Computed values

BaCaIN (R3m); r2SCAN; formation energy -1.28 eV per atom
δ-Al3Pd2, (01-11) surface, slab: large; RPBE; adsorption energy of CO by RPBE -0.52 eV